H_i• bound to lattice nitrogen at the (21-30) 180° domain boundary of wurtzite AlN (IDB* inversion domain boundary, kinks every 2½ unit cells, wall step by motion of these kinks, defect charge +1, 1 defect per 123 Å² of wall) was studied in PBEsol on r2SCAN+rVV10 geometries (remark: not checked against measurements), where its activation energy for motion of an equal area of pristine domain wall equals 1.397 eV.